Simulation summary

r2SCAN meta-GGA gives the Ca2HgGa (10-1) surface (#11) an adsorption energy of whole NH3 in r2SCAN of -0.79 eV.
HSE06 hybrid DFT gives TlInF4 (#15) a calculated band gap of 4.00 eV.
DFT-LDA predicts that Ni5Be4Si2 (Immm) has a density of 6.13 g/cm³, an energy above competing phases of 36 meV/atom and a states at Fermi level of 0.36 per eV per atom.
r2SCAN meta-GGA predicts that FeNi6Si (#225) has a density of 8.50 g/cm³, an energy above competing phases of 31 meV/atom, a cohesive energy of 4.91 eV/atom and a states at Fermi level of 0.65 per eV per atom.
r2SCAN meta-GGA gives CaAlSiN3 (#9) a density of 3.25 g/cm³, an energy above competing phases of -17 meV/atom and a cohesive energy of 5.64 eV/atom. When CaAlSiN3 (Cmc21) is measured, the density is 3.26 g/cm³ (Eu2+-activated phosphor).
r2SCAN meta-GGA predicts that Ba3(O2)4 (#139) has a volume of 18.1 Å³ per atom.
HSE06 hybrid DFT gives MgZnPtO4 (#74) a formation energy of -1.52 eV per atom.
HSE06 hybrid DFT gives LaOCl (#166) a calculated band gap of 5.50 eV.
r²SCAN+U+rVV10 predicts that Mn23O42(AsO4)2 (#148) has a density of 3.95 g/cm³ and an energy above competing phases of 109 meV/atom.
HSE06 hybrid DFT gives Hf2TaO5N (#14) a calculated band gap of 4.50 eV.
a learned potential, on a structure that the potential relaxed and DFT didn't predicts that PbHf24Si7O64 (P-42m) has a volume by a learned potential, on a structure that it relaxed and DFT didn't of 10.58 Å³ per atom, a formation energy by a learned potential, on a structure that it relaxed and DFT didn't of -3.617 eV per atom and an energy above rivals by a learned potential, on a structure that it relaxed and DFT didn't of 58 meV per atom.
an optimally tuned hybrid with spin-orbit coupling predicts that Zn20Ge2Si18AsN39 (#1) has a calculated band gap of 4.00 eV.
the study of doping limits (r²SCAN, against HSE06's band edges) gives NbO(PO4) (Pna21) a n-type doping limit below the conduction-band bottom of -0.88 eV.
r²SCAN+rVV10 gives RuOs2Te6 (Pbca) a formation energy of -0.24 eV per atom.
HSE06 hybrid DFT predicts that Ca4Be3(SeO4)F12 (#81) has a calculated band gap of 7.23 eV.
r2SCAN meta-GGA predicts that Zr7C6O2 (#164) has a volume of 13.4 Å³ per atom.
r²SCAN+rVV10 predicts that Zr2As (#58) (NM calculation) has a volume of 20.3 Å³ per atom.
r2SCAN meta-GGA predicts that the (100) surface of Na3BO4 (P21/c) has a surface energy of 0.52 J/m².
r²SCANh predicts that Sr16Bi2Zr3Ti11O48 (#1) has a volume of 12.8 Å³ per atom.
r2SCAN meta-GGA predicts that Ba2TcO5 (Pnma) has a formation energy of -2.47 eV per atom.
r²SCAN+rVV10 gives Cs3HfIBr6 (#127) a volume of 39.3 Å³ per atom.
r²SCAN+rVV10 predicts that Zr5Se8 (#8) has a density of 5.89 g/cm³, an energy above competing phases of 78 meV/atom, a cohesive energy of 5.48 eV/atom and a states at Fermi level of 0.45 per eV per atom.
RPBE predicts that the Th4Si3Bi (01-18) surface (#166) has an adsorption energy of N by RPBE of -1.28 eV.
r2SCAN meta-GGA gives MnCoPtAl (P4/nmm) a shear modulus of 86 GPa and a Young's modulus of 224 GPa.